Calculated properties

When interstitial fluorine in amorphous indium zinc oxide (In:Zn = 1:2) (at a site where it rests at charge -1 as a fluoride ion, with F bonded to Zn at 2.00 Å, Zn at 2.35 Å, Zn at 2.36 Å, Fermi level at the conduction band minimum, against ½F2) is calculated with HISS (remark: a learned potential made the glass; not checked against measurements; one site in one model), the E^f (q = -1) is -3.80 eV.
We ran DD-PBE0 on interstitial Cl in amorphous InGaZnO4 (cooling rate of 3 × 10¹² K/s) (at a site where it rests at charge -1 as a chloride ion, with Cl bonded to Zn at 2.33 Å, Ga at 2.35 Å, Fermi level at the conduction band minimum, against ½Cl2) (remark: a learned potential made the glass; not checked against measurements; one site in one model) and found that its E^f (q = -1) is -0.76 eV.
We ran rev-vdW-DF2 on OH adsorbed on Rh(111) with a precoverage of 9.9 CO nm⁻² (1.01 nm² cell) (remark: this method missed its lab check on clean surfaces) and found that its ΔEf [H2O(g)/H2(g) reference] is 0.30 eV and its coverage-induced change in adsorption energy from the clean surface (positive if weaker) is 0.31 eV.
We ran optB88-vdW//rev-vdW-DF2 on AlH(CH3)2I adsorbed on the Al-terminated Al3Ti(110) surface (remark: the same calculation in rev-vdW-DF2 missed its lab check; a bond is so stretched that an adsorbate may be little more than its pieces; some starts fell apart, so it may be short-lived) and found that its ΔEf [Al(s), CH4(g), HI(g), H2(g) reference] is -1.50 eV.
We ran HSE06 (relaxed in HSE06) on O-site N in amorphous In-Zn mixed oxide ([In]:[Zn] = 1:5) (at an O site originally bonded to Zn at 1.98 Å, Zn at 2.01 Å, In at 2.16 Å, In at 2.23 Å, Fermi level at the conduction band minimum, against ½N2 and ½O2) (remark: a learned potential made the glass; not checked against measurements, and a related check on crystals missed; one site in one model) and found that its E^f (q = +1) is 5.42 eV, its E^f (q = 0) is 4.73 eV and its E^f (q = -1) is 3.96 eV.
When the O-site N dopant in amorphous InGaZnO (In/Ga/Zn = 3/2/1) (at an O site originally bonded to Ga at 2.00 Å, In at 2.15 Å, In at 2.17 Å, In at 2.23 Å, Fermi level at the conduction band minimum, against ½N2 and ½O2) is calculated with HSE06 (remark: a learned potential made the glass; not checked against measurements, and a related check on crystals missed; one site in one model), the E^f (q = +1) is 5.80 eV and the E^f (q = -1) is 4.25 eV.
We ran rev-vdW-DF2 on RuO(PhEt) adsorbed on Ru(10-11) (PhEt: ethylbenzene) (remark: this method missed its lab check) and found that its ΔEf [Ru(s), CH4(g), H2O(g), H2(g) reference] is 5.39 eV.
We ran HISS on single hydrogen atom at an oxygen vacancy site in amorphous In-Ga-Zn oxide, cation ratio In:Ga:Zn = 10:1:1 (mean over sites, Fermi level at the conduction band minimum, against ½O2 and ½H2) (remark: a learned potential made the glass; not checked against measurements) and found that its E^f (q = +1) is 3.28 eV.
When H interstitial defect in the vicinity of the monoclinic ZrO2(001)/a-SiO2 interface (0.9 Å into the amorphous SiO2 from interface 1, bonded to 1 O at charge +1, bonded to 1 Si at charge -1, Fermi level at the VBM of monoclinic ZrO2, against H2 molecules) is calculated with HSE06 (remark: one site in one model; the H stays a proton, with its electrons on the stack's own atoms; not checked against measurements), the defect formation energy E_f for q = 0 is 1.46 eV.
We ran HSE06 on interstitial F in amorphous In-Ga-Zn oxide (In:Ga:Zn = 1:3:2) (at a site where it rests at charge -1 as a fluoride ion, with F bonded to Zn at 2.04 Å, In at 2.22 Å, In at 2.23 Å, Fermi level at the conduction band minimum, against ½F2) (remark: a learned potential made the glass; not checked against measurements; one site in one model) and found that its E^f (q = -1) is -3.46 eV.
When a peroxide O-O dimer (self-trapped holes, defect charge +2) in amorphous In-Ga-O (1:2 In:Ga) (on atoms within a few Å of an O site at the top of the valence band, originally bonded to Ga at 1.80 Å, In at 2.13 Å, In at 2.20 Å, Fermi level at the conduction band minimum, against the perfect film) is calculated with DD-PBE0 (remark: a learned potential made the glass; not checked against measurements, and a related check on crystals missed; one site in one model), the E^f (q = +2) is 4.29 eV.
We ran RPBE//rev-vdW-DF2 on CoH(PF3) adsorbed on Si-terminated CoSi2(111) (remark: the same calculation in rev-vdW-DF2 missed its lab check) and found that its ΔEf [Co(s), HF(g), PH3(g), H2(g) reference] is -2.73 eV.
When Ti(CH3)2/TiN(100) with mixed N/Ti termination is calculated with rev-vdW-DF2 (remark: this method missed its lab check), the E_f [reference phases: Ti(s), CH4(g), H2(g)] is 1.04 eV.
We ran rev-vdW-DF2 on Mo(CH2CHCH)Cp(CO)2 adsorbed on Mo(110) (remark: this method missed its lab check) and found that its ΔEf [Mo(s), CH4(g), H2O(g), H2(g) reference] is 6.89 eV.
When one added water molecule (whole or as two hydroxyls) in amorphous In-Ga oxide (In:Ga = 2:1) (at a site beside a void where it rests at charge 0 as two hydroxyls, with O bonded to In at 2.12 Å, In at 2.27 Å, In at 2.50 Å, and O bonded to Ga at 1.99 Å, In at 2.12 Å, Fermi level at the conduction band minimum, against water vapour) is calculated with DD-PBE0 (remark: a learned potential made the glass; not checked against measurements, and a related check on crystals missed; without dispersion; one site in one model), the E^f (q = 0) is -1.15 eV.
We ran RPBE//rev-vdW-DF2 on Mo(HF)NF3 adsorbed on Mo/N-terminated β-Mo2N(001) (remark: the same calculation in rev-vdW-DF2 missed its lab check; some starts fell apart, so it may be short-lived) and found that its ΔEf [Mo(s), HF(g), NH3(g), H2(g) reference] is -3.12 eV.
We ran RPBE//rev-vdW-DF2 on CH3CHC adsorbed on Si-terminated Mo3Si(110) (remark: the same calculation in rev-vdW-DF2 missed its lab check) and found that its ΔEf [CH4(g)/H2(g) reference] is 3.55 eV.
We ran r2SCAN+rVV10//rev-vdW-DF2 on atomic Si adsorbed on Si-terminated TaSi2(10-12) (remark: the same calculation in rev-vdW-DF2 missed its lab check) and found that its ΔEf [SiH4(g)/H2(g) reference] is -0.26 eV.
When SiCH3 adsorbed on Mo/Si-terminated tetragonal MoSi2(110) is calculated with r2SCAN+rVV10//rev-vdW-DF2 (remark: the same calculation in rev-vdW-DF2 missed its lab check), the energy of formation from CH4(g), SiH4(g) and H2(g) is -0.57 eV.
We ran HISS on O interstitial near the o-HfO2(100)/a-SiO2 interface (6.2 Å into the amorphous SiO2 from interface 2, bonded to 2 Si at charge 0, bonded to 2 Si at charge -2, Fermi level at the VBM of orthorhombic HfO2, against O2 molecules) (remark: one site in one model; the defect moves or rebonds away from this site; its depth differs with its charge; not checked against measurements) and found that its defect formation energy E_f for q = -1 is 5.74 eV.
When SiIOCH3 adsorbed on the Si-terminated NbSi2(10-12) surface is calculated with r2SCAN+rVV10//rev-vdW-DF2 (remark: the same calculation in rev-vdW-DF2 missed its lab check; the surface itself rearranges; some starts fell apart, so it may be short-lived), the formation energy, gas references CH4, H2O, SiH4, HI and H2 is -1.23 eV.
When CoH(tmeda)Cl adsorbed on Co(0001) (tmeda: tetramethylethylenediamine) is calculated with optB88-vdW//rev-vdW-DF2 (remark: the same calculation in rev-vdW-DF2 missed its lab check; some starts fell apart, so it may be short-lived), the formation energy w.r.t. Co(s) + CH4(g) + NH3(g) + HCl(g) + H2(g) is 2.62 eV.
When H_i at the a-SiO2/a-InGaZnO4 interface (model no. 2) (0.8 Å into the amorphous InGaZnO4 from interface 2, bonded to 1 O at charge +1, bonded to 1 Ga + 1 In at charge -1, Fermi level at the VBM of amorphous InGaZnO4, against H2 molecules) is calculated with HSE06 (remark: one site in one model; not checked against measurements), the defect formation energy E_f for q = +1 is -3.40 eV.
We ran DD-PBE0 on one added water molecule (whole or as two hydroxyls) in amorphous Ga-Zn oxide (Ga:Zn = 1:5) (at a site beside a void where it rests at charge 0 as two hydroxyls, with O bonded to Ga at 1.90 Å, Zn at 2.01 Å, Zn at 2.10 Å, and O bonded to Zn at 1.95 Å, Zn at 2.06 Å, Fermi level at the conduction band minimum, against water vapour) (remark: a learned potential made the glass; not checked against measurements, and a related check on crystals missed; without dispersion; one site in one model) and found that its E^f (q = 0) is -1.36 eV.